First-principles data

## BiHgNaF6 (P3), neutral fluorine vacancy (V_F) (next to 1 Bi, 8 F, 2 Hg and 1 Na), 27-atom cell
TASK results
total spin moment ms of the cell: 0.998 Bohr magnetons
largest atomic spin magnetic moment: 0.532 Bohr magnetons

## Al2Ga3In3P8 (Pm), silicon incorporated on the gallium sublattice (Si_Ga) (site 1 of 3), 1 in 6
hybrid DFT (HSE06) results
remark: doubtful
total spin moment ms of the cell: 0.000 Bohr magnetons
largest atomic spin magnetic moment: 0.000 Bohr magnetons

## PtZrSi (Pnma)
rSCAN results
remark: doubtful: it includes the strain energy of another functional's geometry
heat of formation: -1.2 eV atom⁻¹

## SnGe4Si (P3m1), arsenic incorporated on the germanium sublattice (As_Ge) (next to 1 Si and 3 Sn), 1 in 16
WC results
remark: doubtful: it includes the strain energy of another functional's geometry
energy of substitution: 0.0 eV

## Ga4CoIr2 (R-3m), neutral cobalt antisite on the gallium site (Co_Ga) (13-fold site), 28-atom cell
DFT (PBEsol) results
near-Fermi-level density of states (DOS, window half-width ≈ 0.4 eV): 0.668 states/eV per atom
near-EF spin polarization: -24.71 %
total spin moment ms of the cell: 3.451 Bohr magnetons
largest atomic spin magnetic moment: 1.562 Bohr magnetons

## barite-type potassium tetrafluoroborate(001) surface, 10.5 Å film
DFT (r2SCAN) results
computed band gap: 8.7 eV

## NiAuSn4 (P21/c), (001) surface, 9.9 Å film
DFT (r2SCAN) results
near-Fermi-level density of states (DOS, window half-width ≈ 0.2 eV): 0.479 states/eV per atom

## ZnY6Se5 (C2/m), neutral selenium vacancy (V_Se) (site 2 of 3), 36-atom cell
DFT (r2SCAN) results
average outward displacement of the defect's nearest neighbors: -0.039 Å
largest displacement magnitude among host-lattice atoms: 0.057 Å